DFT results

crystal & symmetry & system & theory & remark & calculated band gap [eV] \\
\hline
IrAgNiCo & Pmm2 & -0.5% uniaxial strain along [010] & DFT (PBEsol) & - & 0.00 \\
rubidium niobate & R3m & - & HSE06 hybrid DFT & - & 4.25 \\
GaCuSiSe4 & I-4 & - & DD-r²SCANH & - & 2.78 \\
Ir3VY2 & R-3m & - & HSE06 hybrid DFT & - & 0.00 \\
SrBaB2S5 & P1 & - & r²SCAN+D4 & - & 2.88 \\
NiFe2Mn & I4/mmm & +2% biaxial strain in the (001) plane & r2SCAN meta-GGA & doubtful: it relaxed to a cell whose proportions differ from the given one's by over 8% & 0.00 \\
Sc2AsS & R-3m & - & DFT (PBEsol) & - & 0.00 \\
MoMg3N4 & Pmn21 & - & HISS+SOC & - & 5.00 \\
CaSr2BN3 & P4/mmm & - & r²SCANh & - & 1.78 \\
ScIn2AsS3 & Cm & - & HSE06 hybrid DFT & - & 1.72 \\
W2Mo2S7Se & P3m1 & - & HSE06+D3(BJ) & - & 1.08 \\
PbBi2ZrO6 & R3 & - & HLE17 & - & 3.21 \\
CdSiN2 & I-42d & at 6 GPa & r²SCAN+D4 & - & 2.42 \\
Ta3Ti & P4/nmm & on the lattice of TiV3 & r2SCAN meta-GGA & - & 0.00 \\
Al6PdY2 & P-3m1 & - & HSE06 hybrid DFT & - & 0.00 \\
Zn2InHgAl2 & P4mm & - & HSE06 hybrid DFT & - & 0.00 \\